Calculated properties

Task: estimate the HSE06 hybrid DFT result for ZrRu2Si2 (100) (I4/mmm, no. 139) (4.1 Å thin film) (remark: doubtful: it includes the strain energy of another functional's geometry).
Answer: E_surf 2.57 J m⁻²

Q: What does HSE06 hybrid DFT give for Fe5PtPdNi3 (110) (P4mm, no. 99) (7.3 Å thin film) (remark: doubtful: it includes the strain energy of another functional's geometry)?
A: The E_surf is 1.93 J m⁻².

Task: estimate the optPBE-vdW result for LaIrAl (010) (Pnma, no. 62) (8.5 Å thin film).
Answer: density of electronic states g(E) within roughly 0.2 eV on either side of the Fermi level 0.637 states/eV per atom

Task: estimate the r2SCAN meta-GGA result for the (110) surface of Sc2Zr3C4 (C2/m) (12.5 Å film).
Answer: computed bandgap 0.00 eV

Task: estimate the HSE06 hybrid DFT result for Se substituting for Te in Rb2ZnTe2 (Ibam) (1 in 12).
Answer: a 7.574 Å, b 14.58 Å, unit-cell parameter c 7.061 Å, avg. dopant–NN distance (2 neighbors) 2.512 Å and lattice volume change on a per-atom basis -1.360 %

Q: What does GGA-PBEsol give for MoMnFeGa (110) (F-43m, no. 216) (6.1 Å thin film)?
A: The work function φ is 4.83 eV.

Task: estimate the GGA-PBEsol result for a substitutional nickel impurity at the cobalt site (Ni_Co) in Y2CoZn (Fm-3m, no. 225) (1-in-8 replacement).
Answer: energy of substitution -0.55 eV

Task: estimate the r2SCAN meta-GGA result for a substitutional beryllium impurity at the platinum site (Be_Pt) in fct CoPt (1-in-16 replacement).
Answer: energy of substitution 0.30 eV

Q: What does r2SCAN meta-GGA give for Ta4Nb5Rh (P4/mmm, no. 123)?
A: The a is 3.277 Å, the unit-cell parameter c is 16.35 Å, the volumetric mass density is 12.21 g/cm3, the ⟨d_NN⟩ is 2.822 Å and the minimum interatomic distance is 2.789 Å.

Q: What does MACE-MPA-0+D3(BJ) (machine-learned potential) give for LaSeS (Cm, no. 8)?
A: The compression modulus is 53 GPa.

Q: What does r2SCAN meta-GGA give for a substitutional phosphorus impurity at the sulfur site (P_S) (next to 2 Co, 1 Cr and 1 Mg) in MgCoCrS4 (Imma, no. 74) (1-in-16 replacement)?
A: The largest atomic spin magnetic moment is 2.857 Bohr magnetons.

Q: What does HISS+SOC give for Th2N2S (11-20) (P-3m1, no. 164) (12.0 Å thin film)?
A: The conduction band minimum below the vacuum level is 1.72 eV.